Simulation summary

According to GGA-PBEsol, tetragonal NiPdAl2Pb2 (space group No. 115) has a volume per atom of 20 Å³/atom.